Simulation summary

Formula & Symmetry & Method & Conduction-band effective mass [m_0] \\
\hline
UTl$_{2}$KBr$_{8}$ & P2/m & r2SCAN+rVV10 & 48.00 \\